DFT results

A surface Mo atom (bonded to 10 Mo, and to Cl and Si of the adsorbate; 0.1 Å above the adsorbate-free surface's top heavy atom) beside intact adsorbed SiH2Cl2 on bare Mo(110) (coverage 0.89 per nm²) was studied in PBEsol ΔSCF on r2SCAN+rVV10 geometries (remark: its lab check passed, but had no case like this; at best metastable, as a reacted form is lower), where its core-level Mo 3d5/2 binding energy (from the Fermi level, calibrated to one measured line) equals 227.79 eV and its core-level Mo 3d5/2 binding-energy shift (relative to the substrate's own line) equals -0.11 eV.